Calculated properties

We ran r²SCAN-D4/SMD//B3LYP-D4 with 12 explicit outer waters on the conversion of aqueous [Pt(H2O)4]²⁺ to [Pt(C3H4N2)(OH)(H2O)2]⁺ by uptake of C3H3N2⁻ and loss of H2O (ligand, in any protonation state: pyrazole) (remark: the same calculation in ωB97M-V/SMD missed its lab check; the method's mean absolute error on like measurements is 1.9 log units) and found that its log K for binding at 25 °C is 20.9.
We ran PBE0-D3(BJ)/SMD//B3LYP-D4 with no outer waters on the aqueous equilibrium [Ga(H2O)6]³⁺ + CN⁻ ⇌ [Ga(CN)(H2O)5]²⁺ + H2O (ligand, in any protonation state: cyanide) (remark: the same calculation in ωB97M-V/SMD missed its lab check; the method's mean absolute error on like measurements is 8.8 log units) and found that its log K for binding at 25 °C is 15.3.